Computed values

r2SCAN+rVV10 run on OH-terminated α-cristobalite SiO₂(101) with 4.9 single Si-OH groups per nm², loss peak (mostly the O-H stretch of weakly hydrogen-bonded OH bonded to Si) in the infrared difference spectrum (after less before, reacting groups only, field normal to the surface, 20 cm-1 line width) of the step Ge-O-H* + HfCl4 → Ge-O-HfCl3* + HCl (earlier: GeCl4 binds at O-H and loses Cl as HCl, then H2O replaces the grafted group's Cl with OH, releasing HCl (three times)), computational cell 1.6 nm² in area (remark: such values missed their lab check in r2SCAN+rVV10; the product may have lower forms) finished: harmonic normal-mode frequency = 3694 1/cm